Computed values

Compound	Theory	Remark	Reaction energy with each species adsorbed separately [eV]
formation of cyclo[C(CHC)CH(O)CHCHCH]* and H* from cyclo[C(CHCH)CH(O)CHCHCH]* on the Rh(100) facet	r2SCAN+rVV10//rev-vdW-DF2	not checked against measurements	-0.13